DFT results

* La2Rh3NiAs4 (P-4m2): DFT-LDA density of states within about 0.4 eV of the Fermi energy 0.616 states/eV per atom
* HfTa2C2(0 1 0) surface (Immm), slab thickness = 6.5 Å: vdW-DF3-opt1 density of states within about 0.2 eV of the Fermi energy 0.468 states/eV per atom
* Cd2Ge2PBi2As (C2): GGA-PBEsol mass density 6.560 g/cm^3, average distance from each atom to its closest neighbor 2.526 Å, a-axis lattice constant 13.41 Å, unit-cell parameter b 6.301 Å, c 5.934 Å, lattice parameter β (conventional cell) 115.5 deg
* Ca2SnSe4 (Pbam): HSE calculated VBM–CBM gap 0.91 eV
* sodium gallate, (010)-oriented slab, thickness ≈ 7 Å, Ag substituted for the outermost Na: WC ionization energy 5.96 eV
* Be2Ge2PAs3 (C2): r²SCAN+D3(BJ)-ATM orientationally averaged electronic relative permittivity εr,∞ 10.77, mean long-wavelength refractive index 3.281
* In2Ga2STe3 (R3m), V(Te)[0] defect (next to 6 In), 32 atoms/cell: AM05 density of states within about 0.4 eV of the Fermi energy 0.369 states/eV per atom
* MoCrC (P3m1): DFT-LDA (remark: doubtful: it includes the strain energy of another functional's geometry) formation energy per atom -0.09 eV per atom
* Ru5Ni2 (R-3m), (11-20) surface, 4.0 Å film: GGA-PBEsol γ_surf 2.98 J m-2
* HfSi2C3 (Imm2): r²SCAN+D3(BJ) formation energy per atom -0.22 eV per atom
* yttrium oxyorthogermanate (C2/c), C(O) defect (site 5 of 5), 1 of 20 replaced: DFT-LDA M_tot per cell 2 Bohr magnetons, largest atomic spin magnetic moment 0.756 Bohr magnetons
* SrNi4SbAs2 (P4/mmm), H(i)[0] defect, 32 atoms/cell: HSE density of states within about 0.4 eV of the Fermi energy 0.416 states/eV per atom